Computed values

formula & symmetry & case & theory & remark & result \\
\hline
monoclinic Hg3 Se2 Te1 & Cc & (110) face, Hg termination above Te and Hg and, on the other side, Te termination above Hg and Se & r2SCAN+rVV10 & - & mean specific surface energy 0.37 J m⁻²; tensile surface stress averaged over both faces and all in-plane directions 0.2 N/m \\
stibnite-type BiSbSe$_3$ & - & Sb vacancy defect (Vac$_\text{Sb}$) & HSE06 hybrid DFT & further charges may be stable & (+1/-3) defect level above the top of the valence band 0.74 eV; (+1/-3) defect level below the bottom of the conduction band 0.60 eV \\
beta-Cs$_2$I$_4$O$_{11}$ & - & Cs vacancy defect (Vac$_\text{Cs}$), site 4e at 0.12 0.25 0.06, in equilibrium with the phases into which the crystal would decompose & r2SCAN with HSE06 band edges & - & energy of formation for net charge -1 with the electron chemical potential at the VBM 2.48 eV \\
sulvanite-type Cu3VTe4 & P-43m & (100) surface, ending in half a plane of Cu over 2 Te & r2SCAN+rVV10 & - & E$_{surf}$ 0.58 J m⁻² \\
Sr4Nb2O9 & P63/m & interstitial O, in the growth that favours it most & r2SCAN with HSE06 band edges & further charges may be stable & energy of formation for net charge 0 with the electron chemical potential at the VBM 1.22 eV; energy of formation for net charge -1 with the electron chemical potential at the VBM 3.62 eV; energy of formation for net charge -2 with the electron chemical potential at the VBM 6.32 eV \\
Sr-Rh-Ir-Ga compound SrRhIrGa2 & I-4m2, no. 119 & (103) surface plane, Rh termination above Ga & r2SCAN meta-GGA & - & work function Φ 4.04 eV \\
zinc-blende AlP & F-43m & interstitial H, in the growth that favours it most & r2SCAN with HSE06 band edges & - & defect formation energy E^f for a mid-gap Fermi level 1.92 eV \\
CsScCl3 & P63/mmc & (10-10) surface, ending in CsCl over 2 Cl & r2SCAN+rVV10 & - & displacement of surface chlorine atoms away from the middle of the slab 0.03 Å; displacement of surface cesium atoms away from the middle of the slab -0.23 Å \\
orthorhombic barium zinc fluoride (BaZnF$_4$) & Cmc2$_1$ & K on the Ba site (K$_\text{Ba}$) & r2SCAN with HSE06 band edges & further charges may be stable & number of unpaired electrons in the 0 charge state 1; number of unpaired electrons in the -1 charge state 0.00 \\
orthorhombic Ge1 Mg1 N4 Sr3 & Pnna & neutral Mg vacancy defect (Vac$_\text{Mg}$), Mg-rich & r2SCAN meta-GGA & - & defect formation energy without geometry optimisation 5.68 eV; change in net magnetisation 2 μB \\
monoclinic As1 Mg2 P3 Si2 & C2 & (30$\bar{1}$) face, P termination above Mg$_2$Si$_2$AsP, from the bulk band edges & r2SCAN meta-GGA & - & EA 4.11 eV \\
rutile tantalum(IV) oxide & - & (100) face, O termination above Ta & r2SCAN meta-GGA & - & direction-averaged surface stress (tensile positive) -2.0 N/m \\
L12-ordered CrPt$_3$ & - & (100) face, 2 Pt termination above CrPt and, on the other side, CrPt termination above 2 Pt and CrPt & r2SCAN meta-GGA & - & mean specific surface energy 2.22 J m⁻²; tensile surface stress averaged over both faces and all in-plane directions 2.1 N/m \\
trigonal C1 Hf2 N4 & P$\bar{3}$m1 & (10$\bar{1}$0) face, a half-occupied layer of CN$_2$ termination above HfN & r2SCAN meta-GGA & - & displacement of surface carbon atoms away from the middle of the slab -0.32 Å \\
CaSc2S4 & Pnma & interstitial S, in the growth that favours it most & r2SCAN with HSE06 band edges & further charges may be stable & defect formation energy E^f for a mid-gap Fermi level 1.36 eV \\
monoclinic Se1 Te2 Zn3 & Cc & F on the Te site (F$_\text{Te}$), site 4a at 0.38 0.08 0.14, in the growth that favours it most & r2SCAN+rVV10 with HSE06 band edges & - & energy of formation for net charge +1 with the electron chemical potential at the VBM 0.54 eV; energy of formation for net charge 0 with the electron chemical potential at the VBM 2.47 eV; energy of formation for net charge -1 with the electron chemical potential at the VBM 3.25 eV; energy of formation for net charge -2 with the electron chemical potential at the VBM 5.75 eV; energy of formation for net charge -3 with the electron chemical potential at the VBM 8.16 eV \\
CaZn2Ge2 & I4/mmm & (112) surface, ending in Ge over CaZn2 & r2SCAN meta-GGA & - & direction-averaged surface stress (tensile positive) 2.7 N/m \\
sulvanite-type copper tantalum sulfide & - & N on the S site (N$_\text{S}$), in the growth that favours it most & r2SCAN with HSE06 band edges & further charges may be stable & energy of formation for net charge -1 with the electron chemical potential at the VBM 3.71 eV \\
trigonal Ag1 P2 S6 Sc1 & P$\bar{3}$1c & - & r2SCAN+rVV10 & - & formation enthalpy -0.79 eV per atom \\
Zn4P6ON12 & I-43m & F on O's site, in equilibrium with the phases into which the crystal would decompose & r2SCAN with HSE06 band edges & further charges may be stable & energy of formation for net charge +1 with the electron chemical potential at the VBM -1.49 eV; energy of formation for net charge 0 with the electron chemical potential at the VBM 1.74 eV; energy of formation for net charge -1 with the electron chemical potential at the VBM 4.78 eV \\
wurtz-stannite Cu$_2$MgSiSe$_4$ & - & Al on the Mg site (Al$_\text{Mg}$), in the growth that favours it most & r2SCAN with HSE06 band edges & - & energy of formation for net charge +1 with the electron chemical potential at the VBM -0.08 eV; energy of formation for net charge 0 with the electron chemical potential at the VBM 1.78 eV; energy of formation for net charge -1 with the electron chemical potential at the VBM 3.82 eV \\
HgO & P3221 & (11-20) surface, ending in O over 2 Hg, from the bulk band edges & r2SCAN+rVV10 & - & EA 5.31 eV \\
hexagonal barium strontium tantalum oxide (Ba$_3$SrTa$_2$O$_9$) & P6$_3$/mmc & migration of the Ba interstitial, ion charge: 2, path: the easiest & HSE06 on a learned potential's paths & - & migration barrier 0.45 eV \\
tetragonal CaRh$_2$Sn$_2$ intermetallic & P4/nmm & (101) face, a half-occupied layer of Ca termination above RhSn & r2SCAN meta-GGA & - & work function Φ 3.50 eV \\
tetragonal Ag1 Al1 Se4 Si1 & I$\bar{4}$ & N on the Se site (N$_\text{Se}$) & r2SCAN+rVV10 with HSE06 band edges & further charges may be stable & (0/-1) defect level above the top of the valence band 0.42 eV; (0/-1) defect level below the bottom of the conduction band 2.52 eV \\
orthorhombic scandium orthotantalate (ScTaO$_4$) & Pnc2 & (010) face, O termination above O and ScTa & r2SCAN meta-GGA & - & displacement of surface oxygen atoms away from the middle of the slab 0.06 Å \\
tetragonal strontium titanium trioxide (SrTiO$_3$) & P4mm & O vacancy defect (Vac$_\text{O}$), site 1b at 0.5 0.5 0.02 & DD-RSH-CAM & further charges may be stable; By its imaginary polar vibration the perfect crystal would distort at 0 K, and these numbers are for the undistorted form & (+2/+1) defect level above the top of the valence band 4.32 eV; (+2/+1) defect level below the bottom of the conduction band 0.00 eV; (+1/0) defect level above the top of the valence band 4.32 eV; (+1/0) defect level below the bottom of the conduction band 0.00 eV \\
wurtzite gallium mononitride & - & N vacancy defect next to Sn on the Ga site (Vac$_\text{N}$–Sn$_\text{Ga}$) & HSE06 hybrid DFT & - & total spin moment for q = +2 0 μB; total spin moment for q = +1 1 μB; total spin moment for q = 0 0 μB \\
rock-salt SrO & Fm-3m & (110) surface, ending in SrO over SrO & r2SCAN meta-GGA & - & filled surface-state level above E$_v$ 0.67 eV; empty surface state depth below E$_C$ 0.84 eV; direction-averaged surface stress (tensile positive) 0.8 N/m \\
monoclinic hafnium zirconate (HfZrO$_4$) & Pc & W on the Hf site next to La on the Zr site (W$_\text{Hf}$–La$_\text{Zr}$), an ordered alloy & HSE06 hybrid DFT & some electrons of La_Zr–W_Hf(-4) may be the host's own & total spin moment for q = -4 1 μB \\
tilasite (CaMg(AsO$_4$)F) & - & Cl on the O site (Cl$_\text{O}$), site 8f at 0.18 0.44 0.92 & DD-RSH-CAM & - & (+1/-1) defect level above the top of the valence band 5.93 eV; (+1/-1) defect level below the bottom of the conduction band 2.91 eV \\
rhombohedral Cd1 Ga1 Sb1 Se1 & R3m & Se vacancy defect (Vac$_\text{Se}$), in the growth that favours it most & r2SCAN+rVV10 with HSE06 band edges & - & defect formation energy E^f for a mid-gap Fermi level 1.38 eV \\